G₀W₀@r²SCAN (with r²SCAN's spin-orbit coupling added) predicts that Heusler Ru$_{2}$TiSn has a computed least direct gap by G0W0 with spin-orbit coupling of 0.27 eV and a computed excess of the least direct gap over the band gap by G0W0 with spin-orbit coupling of 0.16 eV. G₀W₀@r²SCAN predicts that monoclinic phosphorus oxynitride in No. 9 has a computed least direct gap by G0W0 with spin-orbit coupling of 8.70 eV and a computed excess of the least direct gap over the band gap by G0W0 with spin-orbit coupling of 0.60 eV. G₀W₀@r²SCAN (with r²SCAN's spin-orbit coupling added) predicts that tetragonal ZnIn$_{2}$SnP$_{4}$ (zinc indium tin phosphide) in No. 121 has a computed least direct gap by G0W0 with spin-orbit coupling of 1.50 eV and a computed excess of the least direct gap over the band gap by G0W0 with spin-orbit coupling of 0.00 eV. G₀W₀@r²SCAN predicts that monoclinic BeB$_{2}$C$_{4}$ in No. 8 has a computed least direct gap by G0W0 with spin-orbit coupling of 1.28 eV and a computed excess of the least direct gap over the band gap by G0W0 with spin-orbit coupling of 0.77 eV.